Calculated properties

formula, symmetry, system, theory, remark, site spin magnetisation (Voronoi-cell integration) [electrons], atomic d spin population ρd (PAW sphere) [electrons]
monoclinic hafnium oxide, P2_1/c, "Al_Hf–Lu_Hf, charge -1, spin 1/2, about C1 symmetry, nucleus: Hf with 7 O at 2.03 to 2.28 Å, 3.72 Å from the atom with the most spin", HSE06, this charge is never the stable one, 0.000, -0.001